Mg5SSe4 [Immm], at 2 GPa by r²SCAN → lattice parameter along the a axis 3.790 Å, b-axis lattice constant 5.364 Å, cell parameter along the c axis 18.96 Å, theoretical density 4.044 g cm⁻³, mean nearest-neighbor separation 2.657 Å, min. S–1NN distance 2.608 Å
trigonal Cs₂LiIrBr₆ [P3̄m1] by r²SCAN → lattice parameter along the a axis 7.576 Å, cell parameter along the c axis 6.432 Å, theoretical density 4.906 g cm⁻³, mean nearest-neighbor separation 2.789 Å
rhombohedral Ca₂PtNi₃ [R3̄m] by r²SCAN → lattice parameter along the a axis 5.073 Å, cell parameter along the c axis 12.85 Å, theoretical density 7.851 g cm⁻³, mean nearest-neighbor separation 2.695 Å
tetragonal Sc₂NiGa [P4/mmm] by r²SCAN → lattice parameter along the a axis 3.240 Å, cell parameter along the c axis 6.530 Å, theoretical density 5.290 g cm⁻³, mean nearest-neighbor separation 2.780 Å
NbMoSi4 [C2/m], at 1.5 GPa by r²SCAN → lattice parameter along the a axis 8.611 Å, b-axis lattice constant 3.220 Å, cell parameter along the c axis 6.481 Å, theoretical density 6.004 g cm⁻³, mean nearest-neighbor separation 2.624 Å, min. Nb–1NN distance 2.662 Å
LaTaO4 [I41/a] by r²SCAN → lattice parameter along the a axis 5.408 Å, cell parameter along the c axis 11.61 Å, theoretical density 7.511 g cm⁻³, mean nearest-neighbor separation 1.976 Å
tetragonal Rb₂CrCl₄ [I4/mmm] by r²SCAN → lattice parameter along the a axis 5.036 Å, cell parameter along the c axis 15.92 Å, theoretical density 2.999 g cm⁻³, mean nearest-neighbor separation 2.706 Å; vs lab value: a = 5.142, c = 15.769 Å (K2NiF4 type, powder, 293 K, neutron diffraction); Rb2CrCl4 (phase not stated): density 2.91 g/cm³
cubic HfPtSi [F4̄3m], at 2.5 GPa by r²SCAN → lattice parameter along the a axis 6.035 Å, theoretical density 12.14 g cm⁻³, mean nearest-neighbor separation 2.613 Å, min. Hf–1NN distance 2.613 Å, longest center-to-vertex distance in the Hf coordination polyhedron 2.613 Å, volumetric change -1.359 %
P4SeS [P-1] by r2SCAN+rVV10 → lattice parameter along the a axis 5.724 Å, b-axis lattice constant 6.492 Å, cell parameter along the c axis 7.996 Å, theoretical density 2.820 g cm⁻³, mean nearest-neighbor separation 2.208 Å
orthorhombic Ta₂O₅ [Pmmn], -3% uniaxial strain parallel to [010] by r²SCAN → lattice parameter along the a axis 3.887 Å, b-axis lattice constant 12.61 Å, cell parameter along the c axis 3.906 Å, theoretical density 7.662 g cm⁻³, mean nearest-neighbor separation 1.883 Å, min. O–1NN distance 1.827 Å; vs lab value: unstrained Ta2O5 (phase not stated): density 8.2 g/cm³ (given as specific gravity)
B3 CaTe by r²SCAN → lattice parameter along the a axis 7.090 Å, theoretical density 3.124 g cm⁻³, mean nearest-neighbor separation 3.070 Å, average nearest-neighbor distance around Ca (CN = 4) 3.070 Å; vs lab value: CaTe (B1, Fm-3m): density 4.33 g/cm³
pyrite-type RuTe₂, at 3 GPa by r²SCAN → lattice parameter along the a axis 6.389 Å, theoretical density 9.072 g cm⁻³, mean nearest-neighbor separation 2.645 Å, min. Te–1NN distance 2.645 Å, longest center-to-vertex distance in the Te coordination polyhedron 2.810 Å, volumetric change -2.327 %; vs lab value: RuTe2 (C2 (pyrite type), Pa-3) at ambient pressure: a = 6.36 Å; RuTe2 (pyrite, Pa-3) at ambient pressure: density 9.066 g/cm³
hexagonal diamond Si, +0.5% uniaxial strain parallel to [0001] by r²SCAN → lattice parameter along the a axis 3.827 Å, cell parameter along the c axis 6.367 Å, theoretical density 2.310 g cm⁻³, mean nearest-neighbor separation 2.352 Å, min. Si–1NN distance 2.352 Å, longest center-to-vertex distance in the Si coordination polyhedron 2.377 Å; vs lab value: unstrained Si (amorphous): density 2.3 g/cm³ (298 K); unstrained Si (δ-Si, α-La type, P63/mmc): a = 3.8, c = 6.28 Å (decompressed from β-Si)
orthorhombic ordered NaBr₀.₅Cl₀.₅ [Cmmm] by PBEsol → lattice parameter along the a axis 10.54 Å, b-axis lattice constant 11.03 Å, cell parameter along the c axis 4.613 Å, theoretical density 2.000 g cm⁻³, mean nearest-neighbor separation 2.710 Å
tetragonal Ta₂Si [I4/mcm] by r²SCAN → lattice parameter along the a axis 6.176 Å, cell parameter along the c axis 5.047 Å, theoretical density 13.46 g cm⁻³, mean nearest-neighbor separation 2.596 Å; vs lab value: a = 6.157 Å (tetragonal), density 13.54 g/cm³ (tetragonal, X-ray density)
rhombohedral Zr₃TaC₂N₂ [R3̄m], under biaxial strain of +1.5% in the (0001) plane by r²SCAN → lattice parameter along the a axis 3.290 Å, cell parameter along the c axis 31.43 Å, theoretical density 8.566 g cm⁻³, mean nearest-neighbor separation 2.290 Å, min. C–1NN distance 2.271 Å, longest center-to-vertex distance in the C coordination polyhedron 2.310 Å
triclinic Ga₃Sb₃Te₄Se₂ [P1̄] by r²SCAN → lattice parameter along the a axis 7.418 Å, b-axis lattice constant 7.421 Å, cell parameter along the c axis 7.450 Å, theoretical density 6.161 g cm⁻³, mean nearest-neighbor separation 2.944 Å, min. Se–1NN distance 2.858 Å
monoclinic Na₂Ga₂SeTe₃ [C2] by r²SCAN → lattice parameter along the a axis 12.21 Å, b-axis lattice constant 7.087 Å, cell parameter along the c axis 6.959 Å, theoretical density 4.226 g cm⁻³, mean nearest-neighbor separation 2.615 Å, conventional unit cell angle β 122.4 degrees
InGa3AsSb3 [Cm] by r²SCAN → lattice parameter along the a axis 6.274 Å, b-axis lattice constant 5.477 Å, cell parameter along the c axis 10.90 Å, theoretical density 6.775 g cm⁻³, mean nearest-neighbor separation 2.771 Å, conventional unit cell angle β 91.04 degrees
orthorhombic LiInSSe [I2₁2₁2₁], +1.5% uniaxial strain parallel to [100] by r²SCAN → lattice parameter along the a axis 5.871 Å, b-axis lattice constant 5.883 Å, cell parameter along the c axis 11.39 Å, theoretical density 3.928 g cm⁻³, mean nearest-neighbor separation 2.489 Å, min. Se–1NN distance 2.556 Å
Ba2IrAgC [P4/mmm] by r²SCAN → lattice parameter along the a axis 5.878 Å, cell parameter along the c axis 3.859 Å, theoretical density 7.308 g cm⁻³, mean nearest-neighbor separation 2.651 Å
HfZrCu2 [P4mm] by r²SCAN → lattice parameter along the a axis 3.273 Å, cell parameter along the c axis 6.345 Å, theoretical density 9.696 g cm⁻³, mean nearest-neighbor separation 2.693 Å
rhombohedral ordered Mg₀.₅Zn₀.₅Se [R3̄m], under biaxial strain of +2% in the (0001) plane by PBEsol → lattice parameter along the a axis 3.871 Å, cell parameter along the c axis 18.35 Å, theoretical density 5.180 g cm⁻³, mean nearest-neighbor separation 2.691 Å, min. Mg–1NN distance 2.744 Å, longest center-to-vertex distance in the Mg coordination polyhedron 2.744 Å
rhombohedral Ga₃Al₂PAs₄ [R3m] by HSE06 → lattice parameter along the a axis 3.987 Å, cell parameter along the c axis 48.85 Å, theoretical density 4.398 g cm⁻³, mean nearest-neighbor separation 2.429 Å, min. Al–1NN distance 2.446 Å, longest center-to-vertex distance in the Al coordination polyhedron 2.461 Å